Simulation summary

non-crystalline In–Ga–Zn oxide with [In]:[Ga]:[Zn] = 2:1:2, O atom (bonded to 2 In, 1 Ga and 1 Zn; 2.91 Å from the defect) at an O vacancy (charge 0; the missing O was bonded to 1 In, 1 Ga and 1 Zn; nearest metals Ga at 1.6 Å, In at 1.6 Å, Zn at 2.0 Å, In at 3.3 Å and Zn at 3.4 Å) by r²SCAN (remark: not checked against measurements; a learned potential made the glass; with the core hole its sign may differ) => initial-state O 1s binding-energy shift (relative to its element's mean in the defect-free film) 0.54 eV, initial-state O 1s binding-energy shift (relative to the same atom without the defect) -0.13 eV
non-crystalline In–Ga–Zn oxide with [In]:[Ga]:[Zn] = 10:1:1, O atom (bonded to 1 In, 1 Ga and 1 Zn; 2.48 Å from the defect) at an O vacancy holding one H (charge -1; as H on metal; the missing O was bonded to 3 In and 1 Ga; nearest metals In at 1.8 Å, Ga at 1.9 Å, In at 2.4 Å, In at 2.8 Å and In at 3.4 Å) by HSE06 on r²SCAN geometries (remark: such values missed their lab check; a learned potential made the glass; it may ionize in a larger cell; metals trap two of the electrons, and in HSE06 such forms are almost never as stable as charge +1) => quadrupole coupling C_Q of ¹⁷O 4.22 MHz
SiH2Cl2(ads) → SiHCl2(ads) + H(ads) on NbSi2(10-12) (Si termination, Cl precoverage 9.1 nm⁻²), simulation cell of 1.53 nm² in the surface plane by rev-vdW-DF2 (remark: this method missed its lab check on clean surfaces' barriers; the surface itself rearranges; the layer rearranges into a lower form than its reference; an adsorbed state may be short-lived; it may split as it lands; the layer has a lower arrangement that the search missed; counts from the reactant's rearranged layer; the top may be too high, as its layer is in a higher form than the reactant's; the search may have missed a lower arrangement of the layer; may include a further rebuilding of the surface; the barrier may be far too high, as the top wasn't joined to the reactant; no saddle, as the path falls straight to the products) => energy of the proposed path's top above the adsorbed reactant 1.34 eV
the reaction CH2C(O)CHC(CH)O* + O* → CHC(O)CHC(CH)O* + OH* on Ir(100) by RPBE//rev-vdW-DF2 => activation barrier from the separately adsorbed reactants 1.26 eV
interstitial H in the near-interface region of the Al2O3/In-terminated InP(001) system, 6.1 Å into the InP from interface 2, the lower cation-terminated (001) face of InP against Al2O3, bonded to 1 P at charge +1, bonded to 1 In at charge -1 by TASK (remark: one site in one model; a metastable level in HSE06; its depth differs with its charge; the same calculation in HSE06 missed its lab check) => transition level above valence band of InP (0/-1) 0.87 eV
surface-hydroxylated m-HfO2(-111) (2.3 OH_t and 2.3 OH_br per nm²), surface O atom (bonded to 3 Hf, and to Al of the adsorbate; 1.1 Å below the adsorbate-free surface's top heavy atom) beside intact adsorbed AlMeCl2, adsorbed at an areal density of 0.76/nm² by r²SCAN+rVV10 (remark: a bond of the surface opens) => shortest bond length O-Hf 2.20 Å, longest bond length O-Hf 2.35 Å, bond length O-Al (to the adsorbate) 1.92 Å
Al(Me-amd)(CH3)2 adsorbed on Al-terminated Ni2Al3(10-11), Me-amd: N,N'-dimethylacetamidinate by optB88-vdW//rev-vdW-DF2 (remark: the same calculation in rev-vdW-DF2 missed its lab check on binding energies) => harmonic free energy of adsorption at 10 Pa (200 °C) -0.73 eV, harmonic free energy of adsorption at 10 Pa (300 °C) -0.37 eV, harmonic free energy of adsorption at 10 Pa (400 °C) -0.02 eV
low-density a-InGaZnO4 model with ρ = 4.75 g·cm⁻³, O atom (of a hydroxyl; neighbours Ga at 1.87 Å (which has 4 O), In at 2.21 Å (6 O); H at 0.964 Å; 0.96 Å from the defect) at interstitial H (charge +1; as a hydroxyl; nearest metals Ga at 2.4 Å, In at 2.7 Å, Ga at 3.3 Å, Zn at 3.5 Å and Ga at 3.7 Å), 1 eV smearing, energy calibration from the experimental ZnO peak position by r²SCAN with half a core hole (remark: not checked against measurements; a learned potential made the glass) => peak cross-section of the O K-edge absorption (1st of 2 peaks) 1.46 Mb, peak cross-section of the O K-edge absorption (2nd of 2 peaks) 1.02 Mb
Al- and W-codoped o-HfO2 (Pca2₁), Al at 12.5% and W at 6.25% of the cation sublattice, zero external stress, single Hf26Al4W2O64 SQS cell, concerted ferroelectric switching via tetragonal geometry by r²SCAN+rVV10 (remark: the tetragonal structure is distorted) => volume per cation site (at the transition state) 33.08 Å³, calculated band gap (at the transition state) 2.96 eV
β-Si3N4, iron interstitial defect, 1×10^20 uncharged defects per cm³, each with 2 unpaired electrons by r²SCAN + T-matrix and Boltzmann transport (remark: this method missed its lab check; leaves out scattering by the defect's spin or reorientation; this method makes the pure crystal's conductivity far too high; rough, as an atom is too loosely held to be harmonic) => mean phonon-defect scattering rate (2 THz) 180 ns⁻¹, mean phonon-defect scattering rate (3 THz) 2.8 ns⁻¹, mean phonon-defect scattering rate (4 THz) 4.2 ns⁻¹, mean phonon-defect scattering rate (6 THz) 18 ns⁻¹, mean phonon-defect scattering rate (8 THz) 110 ns⁻¹, mean phonon-defect scattering rate (12 THz) 100 ns⁻¹
Ga1 Sb1 in #216, stretched along [111], otherwise unconstrained by HSE06 on r²SCAN geometries (remark: past the first instability in r2SCAN; on a coarse k-mesh that may miss the band edges) => band gap (at r2SCAN's highest stress) 0.00 eV
α-quartz SiO2 in #154, complex of a potassium interstitial defect and carbon at the silicon position, ground-state configuration in each charge state by HSE06 (remark: depends on the cell's size; not checked against measurements) => lowest principal value of the elastic dipole (positive if it expands the crystal) (charge +1, Fermi level at the valence band top) -7.6 eV, middle principal value of the elastic dipole (positive if it expands the crystal) (charge +1, Fermi level at the valence band top) -6.0 eV, highest principal value of the elastic dipole (positive if it expands the crystal) (charge +1, Fermi level at the valence band top) 2.0 eV
Al1 C1 Ti2 in #194, MAX phase, shear on the (10-10) plane in the [-12-10] direction, all other stress components relaxed by r²SCAN => volume change (at 21% shear strain) 0.7 %, volume change (at 22.8% shear strain) 0.4 %, volume change (at 24.5% shear strain) 0.0 %
Al(111) with no preadsorbed species, band of the C-C stretch of CH bonded to two C (mixed with the bend of CH bonded to two C; the 3rd highest in wavenumber of 4 such; one mode per cell) at the reacting site after the step RuCp2 → Ru(C5H5)* + C5H5*, lateral cell size 1.1 nm² by r²SCAN+rVV10 (remark: not checked against measurements; the product may have lower forms) => infrared intensity (per cell, field normal to the surface) 0.4 km/mol
Ag_3 on ML 1T-SnS2, lowest-energy structure found, unreacted with the surface by rev-vdW-DF2 (remark: the same calculation in r2SCAN+rVV10 missed its lab check) => binding energy per atom against isolated adatoms (positive if bound) 0.12 eV, energy to detach one atom as an isolated adatom 0.70 eV, energy per atom relative to the bulk metal 0.94 eV, binding energy per atom against free atoms (positive if bound) 1.82 eV
As1 B1 in #216, [100] compression with full transverse and shear relaxation by r²SCAN => distance between the B-As neighbours that the load stretches most (at 22% compressive strain) 2.053 Å, distance between the B-As neighbours that the load stretches most (at 24% compressive strain) 2.058 Å, distance between the B-As neighbours that the load stretches most (at 26% compressive strain) 2.065 Å, distance between the B-As neighbours that the load stretches most (at 28% compressive strain) 2.073 Å, distance between the B-As neighbours that the load stretches most (at 30% compressive strain) 2.083 Å